Simulation summary

## rhombohedral Pt$_{3}$Te$_{5}$Se (R3)
SevenNet-l3i5 (machine-learned potential) results
remark: doubtful: it includes the strain energy of another functional's geometry
energy of mixing ΔE$_{mix}$ (reference states: PtSe$_{2}$ and PtTe$_{2}$, both in space group P$\bar{3}$m1): 8.497 meV atom⁻¹